According to r2SCAN, SrMnP₂ (space group Cmme, No. 67) has a ρ of 3.88 g cm⁻³, an energy above the convex hull of competing phases of 93 meV per atom and a cohesion energy of 3.84 eV/atom.

According to r2SCAN, AcGe (space group Cmcm, No. 63) has a ρ of 8.16 g cm⁻³, an energy above the convex hull of competing phases of 19 meV per atom, a cohesion energy of 4.52 eV/atom and a D(EF) of 0.51 per eV per atom.

According to r2SCAN+rVV10, dibasic lead sulfate (space group Cmcm, No. 63) has a ρ of 7.11 g cm⁻³, an energy above the convex hull of competing phases of 49 meV per atom and a cohesion energy of 4.41 eV/atom. As measured, Pb3O2(SO4) (β, monoclinic, P21/m) has a density of 7.59 g/cm³.

At the r2SCAN level, InHTe (space group P2₁3, No. 198) shows a ρ of 4.86 g cm⁻³, an energy above the convex hull of competing phases of 161 meV per atom and a cohesion energy of 2.49 eV/atom.

According to PBE, Li₂Al (space group Cmcm, No. 63) has a ρ of 1.38 g cm⁻³, an energy above the convex hull of competing phases of -2 meV per atom, a cohesion energy of 2.39 eV/atom and a D(EF) of 0.26 per eV per atom.

According to r2SCAN, Sc₂Pt₂Sn (space group P3m1, No. 156) has a ρ of 9.95 g cm⁻³, an energy above the convex hull of competing phases of 13 meV per atom, a cohesion energy of 5.71 eV/atom and a D(EF) of 0.17 per eV per atom.

At the r2SCAN+rVV10 level, beta-Ga2Se3 (space group Cc) shows a ρ of 5.08 g cm⁻³, an energy above the convex hull of competing phases of -25 meV per atom and a cohesion energy of 3.53 eV/atom. Experimentally, Ga2Se3 (phase not stated) has a cohesive energy of 3.37 eV per atom (heats of formation).

According to r2SCAN, (H₃O)K₂(HSO₄)(SO₄)·H₂O (space group P1, No. 1) has a ρ of 1.81 g cm⁻³, an energy above the convex hull of competing phases of 20 meV per atom and a cohesion energy of 3.96 eV/atom.

At the r2SCAN level, RbMnI₃ (space group Cc, No. 9) shows a ρ of 3.63 g cm⁻³ and a cohesion energy of 2.72 eV/atom.

At the r2SCAN level, TlCrSe₂ (space group R-3m, No. 166) shows a ρ of 7.29 g cm⁻³, an energy above the convex hull of competing phases of 8 meV per atom, a cohesion energy of 3.37 eV/atom and a D(EF) of 0.11 per eV per atom.

At the r2SCAN level, YFeS₂ (space group I4₁22, No. 98) shows a ρ of 4.20 g cm⁻³ and a cohesion energy of 5.13 eV/atom.

According to r2SCAN+rVV10, ZrReTe (space group P4/nmm, No. 129) has a ρ of 10.28 g cm⁻³, an energy above the convex hull of competing phases of 421 meV per atom, a cohesion energy of 5.82 eV/atom and a D(EF) of 0.46 per eV per atom.

At the r2SCAN level, Ca₂PaSi₆ (space group R3m, No. 160) shows a ρ of 4.14 g cm⁻³, an energy above the convex hull of competing phases of 97 meV per atom, a cohesion energy of 4.65 eV/atom and a D(EF) of 0.43 per eV per atom.

At the r2SCAN level, MgAu₂O₄ (space group I4₁/amd, No. 141) shows a ρ of 7.91 g cm⁻³, an energy above the convex hull of competing phases of 64 meV per atom and a cohesion energy of 3.75 eV/atom.

According to r2SCAN, potassium dicyanamide (space group R3, No. 146) has a ρ of 2.22 g cm⁻³, an energy above the convex hull of competing phases of 49 meV per atom and a cohesion energy of 5.28 eV/atom.

According to r2SCAN+U, Sr₅LaFeO₈ (space group I4mm, No. 107) has a ρ of 5.35 g cm⁻³.

According to r2SCAN, ordered LaHg₁.₅Cd₀.₅ (space group P6/mmm, No. 191) has a ρ of 10.30 g cm⁻³, a cohesion energy of 2.27 eV/atom and a D(EF) of 0.71 per eV per atom.

At the r2SCAN level, Li₃FeP₂ (space group Pn-3m, No. 224) shows a ρ of 2.57 g cm⁻³, an energy above the convex hull of competing phases of 138 meV per atom and a cohesion energy of 3.24 eV/atom.

According to r2SCAN+U, CoMn₂ReO₆ (space group R3, No. 146) has a ρ of 6.77 g cm⁻³ and a D(EF) of 0.207 per eV per atom.

At the r2SCAN+rVV10 level, CaP3 (space group P-1) shows a ρ of 2.76 g cm⁻³, an energy above the convex hull of competing phases of -34 meV per atom, a cohesion energy of 3.98 eV/atom and a D(EF) of 0.01 per eV per atom.

According to r2SCAN, LiCaBN2 (space group P4/nmm) has a ρ of 2.28 g cm⁻³, an energy above the convex hull of competing phases of 48 meV per atom and a cohesion energy of 5.07 eV/atom.

According to r2SCAN, UCu₂Ge₂ (space group I4/mmm, No. 139) has a ρ of 9.91 g cm⁻³, an energy above the convex hull of competing phases of -73 meV per atom, a cohesion energy of 4.54 eV/atom and a D(EF) of 0.36 per eV per atom.

According to r2SCAN, RbNaSiF₆ (space group P4₂/mmc, No. 131) has a ρ of 3.14 g cm⁻³, an energy above the convex hull of competing phases of 40 meV per atom and a cohesion energy of 4.65 eV/atom.

According to r2SCAN, YPt5P (space group P4/mmm) has a ρ of 15.89 g cm⁻³, a cohesion energy of 6.00 eV/atom and a D(EF) of 0.21 per eV per atom.